Simulation summary

Within r²SCAN+rVV10, Cs3AgSn2Cl9 (P-3m1) is found to have a worst-axis ρ_0λ of 80.9 ×10⁻¹⁶ Ω m².
Within DFT-r2SCAN, PdGaSb (P4_2/mmc) is found to have a minimum palladium–gallium bond distance d_min of 2.72 Å and a minimum palladium–antimony bond distance d_min of 2.72 Å.
Ca2PtAuAl4 (Amm2) was studied in DFT-r2SCAN, where its bulk modulus B equals 66 GPa.
Within DFT-r2SCAN, Sc3Al4 (Immm) is found to have a G-modulus of 62.8 GPa, an elastic modulus (E) of 151 GPa, a Poisson ratio of 0.20, a mass per unit volume of 2.99 g cm⁻³, a B of 81.7 GPa and an elastic anisotropy index Aᵁ of 0.42.
AgCrCl6 (C2/m) was studied in r²SCAN+U+rVV10, where its magnetic moment equals 0.28 μB/atom.
Within DFT-r2SCAN, YPd2Sn2 (I4/mmm) is found to have a mean Bader basin volume V_Bader of Y of 18.2 Å3, a mean Bader basin volume V_Bader of Pd of 21.9 Å3 and a mean Bader basin volume V_Bader of Sn of 23.8 Å3.
Within DFT-r2SCAN, Ba4Pt2Au (I-42d) is found to have a bare Drude plasma energy of 2.63 eV, a lowest unscreened intraband plasma energy over electric-field directions of 2.57 eV, an energy of the lowest plasmon mode of 2.27 eV, a transparency window width above the plasmon energy of 0.00 eV, a −Re(ε)/Im(ε) at a wavelength of 633 nm of 0.82 and an α_s (opaque sample) of 51 %.
Ca3Ag (Pnma) was studied in DFT-r2SCAN, where its 3d-projected local density of states at the Fermi level per eV per calcium atom equals 0.69 and its 4d-projected local density of states at the Fermi level per eV per silver atom equals 0.027.
LaAuN (I4/mmm) was studied in DFT-r2SCAN, where its pressure derivative of the band gap equals -13.9 meV/GPa, its theoretical dE_g/d ln V equals 1.23 eV, its theoretical hydrostatic deformation potential of the lowest direct gap (dE/d ln V) equals 0.68 eV and its B equals 88.2 GPa.
BaIn2GaSn (Imm2) was studied in DFT-r2SCAN, where its density of states at the Fermi energy equals 0.26 per eV per atom.
La2Co3CuAs4 (P-4m2) was studied in DFT-r2SCAN, where its ΔH_f equals -0.76 eV per atom.
Within r²SCAN+rVV10, Ba3Pd2Sb4 (C2/m) is found to have an optical reflectivity R at 450 nm of 43 %, an optical reflectivity R at 550 nm of 40 %, an optical reflectivity R at 633 nm of 42 % and an optical reflectivity R at 650 nm of 43 %.
Within DFT-r2SCAN, PdRuO4 (Cmmm) is found to have an unscreened plasma frequency of 2.13 eV, a root-mean-square Fermi velocity of 2.49 ×10⁵ m/s, a λ × ρ_0 of 30.2 ×10⁻¹⁶ Ω m², a smallest principal plasma frequency of 1.90 eV, a maximum plasma frequency of 2.27 eV and a product of resistivity and electron mean free path along the most favourable axis of 27.4 ×10⁻¹⁶ Ω m².
Ta5W3 (Cmmm) was studied in DFT-r2SCAN, where its 5d-projected local density of states at the Fermi level per eV per tantalum atom equals 0.79 and its 5d-projected local density of states at the Fermi level per eV per tungsten atom equals 0.74.
Ba5RhAu2 (Pbam) was studied in DFT-r2SCAN, where its 5d-projected local density of states at the Fermi level per eV per barium atom equals 0.79, its 4d-projected local density of states at the Fermi level per eV per rhodium atom equals 0.11 and its 5d-projected local density of states at the Fermi level per eV per gold atom equals 0.031.
Within r²SCAN+rVV10, BaTm2S4 (Pnma) is found to have an electron effective mass of 0.48 m0.
Within r²SCAN+U, Ba2MnCrO6 (C2/m) is found to have an oxygen 2p occupation number per atom of 5.1 and an occupied O 2p band centre relative to the VBM of -2.71 eV.
Within DFT-r2SCAN, SrCoNi (Imma) is found to have a width of the energy range where the principal components of Re ε differ in sign of 0.00 eV and a mean ε2 over 800–2500 nm (interband only, no Drude term) of 33.
Ti4Nb3Mo4 (C2/m) was studied in DFT-r2SCAN, where its ΔH_f equals -0.07 eV per atom.
Within r²SCAN+rVV10, (H3O)Ag(HSO4)2 (P2_1/c) is found to have an energy offset between the first and second valence bands of 0.00 eV.
Mg3PdCu (Cmcm) was studied in DFT-r2SCAN, where its mean Bader basin volume V_Bader of Mg equals 7.6 Å3, its mean Bader basin volume V_Bader of Pd equals 35.2 Å3 and its mean Bader basin volume V_Bader of Cu equals 26.1 Å3.
La5MgZn6 (Immm) was studied in DFT-r2SCAN, where its ΔH_f equals -0.29 eV per atom.
Within DFT-r2SCAN, La2RhCu3As4 (P-4m2) is found to have a lanthanum 5d occupation number per atom of 2.2, a lanthanum 4f occupation number per atom of 0.2, an occupied La 4f band center relative to the Fermi level of -1.93 eV, a rhodium 4d occupation number per atom of 8.4, an occupied Rh 4d band center relative to the Fermi level of -2.35 eV and a copper 3d occupation number per atom of 9.7.
Within DFT-r2SCAN, AgAuGa4 (P4/mmm) is found to have a ΔH_f of -0.07 eV per atom.